DFT results

compound & space group & case & functional & remark & electron mobility (μ_e) of the cell's absorber [cm2/V·s] & hole mobility (μ_h) of the cell's absorber [cm2/V·s] \\
\hline
Ga5Cu3P2Se6 & I-43m & light: 638, lifetime: 1, gap: HSE06, bands: semilocal & AMSET (on r2SCAN's bands) & - & 725.1 & 83.1 \\
K2CuP & Cmcm & light: 638, lifetime: 1, gap: HSE06, bands: semilocal, shift: -0.2 & AMSET (on r2SCAN's bands) & with an input set by hand & 31.0 & 1.5 \\
ordered CaMg0.5Zn0.5AsCl & P3m1 & light: 450, lifetime: 1, gap: G0W0, bands: semilocal & AMSET (on r2SCAN's bands) & - & 127.4 & 32.6 \\
zinc gallium tin nitride (ZnGa2SnN4) & Pc & - & AMSET (on r2SCAN's bands) & - & 1890.3 & 60.1 \\
disilver selenide & I4/m & light: 450, lifetime: 1, gap: own, bands: semilocal, shift: 0.9 & AMSET (on r2SCAN's bands) & with an input set by hand & 53.5 & 21.3 \\
ordered Hg0.2Zn0.8Se & P21 & light: lamp, lifetime: 1, gap: HSE06, bands: semilocal, electron mobility: 410, hole mobility: 23, shift: 0.12 & a device simulation on DFT inputs & with an input set by hand & 410.0 & 23.0 \\
Ga7Al4As11 & P3m1 & - & AMSET (on r2SCAN's bands) & - & 3192.8 & 225.1 \\
gallium aluminum arsenide (Ga2AlAs3) & Imm2 & light: lamp, lifetime: 1, gap: HSE06, bands: semilocal & AMSET (on r2SCAN's bands) & - & 3526.1 & 260.8 \\
InZnMgAgTe4 & I-4 & light: sun, lifetime: 1, gap: HSE06, bands: semilocal & AMSET (on r2SCAN's bands) & - & 456.6 & 57.0 \\
chalcopyrite cadmium silicon diarsenide & - & light: sun, lifetime: 1, gap: HSE06, bands: semilocal & AMSET (on r2SCAN's bands) & - & 2466.5 & 379.2 \\
copper magnesium aluminum telluride (CuMg2AlTe4) & I-4 & light: 450, lifetime: 1, gap: HSE06, bands: semilocal & AMSET (on r2SCAN's bands) & - & 462.1 & 49.8 \\
MgCdGe2P4 & I-4 & light: 520, lifetime: 1, gap: HSE06, bands: semilocal & AMSET (on r2SCAN's bands) & - & 395.6 & 221.7 \\